intermetallic Cu5Zn7Ga (space group Imm2); DFT (r2SCAN); avg. Bader charge (Cu) -0.24 e; avg. Bader charge (Zn) 0.14 e; avg. Bader charge (Ga) 0.20 e
intermetallic La4Pd2Cu5 (space group P2/m); DFT (r2SCAN); avg. Bader charge (La) 1.41 e; avg. Bader charge (Pd) -1.05 e; avg. Bader charge (Cu) -0.71 e